- aqueous cleavage of the Ge-Ge bond of Ge(GeH3)(OH)2-GeH3 (a cluster model of germanium) by HF with acetic acid, 3 further explicit waters, etchant at 1 mol/L, its parts already together, associative path: ωB97M-V/C-PCM//B3LYP-D4 (remark: this method missed its lab check; ωB97M-V's barriers for Ge and SiGe are far above those from measured etch rates) maximum Gibbs energy rise from the reactants or any minimum to a later transition state at 25 °C 144.8 kJ/mol, log10 of the Eyring rate constant per bond (s⁻¹) at 25 °C and 1 M preassociated etchant -12.6
- HfO2 (P2_1/c, no. 14), baddeleyite structure, axes a < b < c, β = 100°, in uniaxial strain normal to (010), lateral lattice held: RPBE (remark: not checked against measurements) uniaxial-strain ideal strength σ_ideal at the first Cauchy stress maximum 15.0 GPa, engineering strain at the peak of the tensile stress–strain curve 6.6 %